{"formula": "CuAu-type InGaAs₂", "case": "tantalum at the gallium position, In and Ga in alternate (001) planes (the real alloy is mostly random), charge +2", "xc": "DFT (r2SCAN)", "average Bader charge of 4 As atoms 2.5 Å from the defect center [e]": -0.84, "average Bader charge of 8 In atoms 4.2 Å from the defect center [e]": 0.71, "average Bader charge of 4 Ga atoms 4.2 Å from the defect center [e]": 0.68}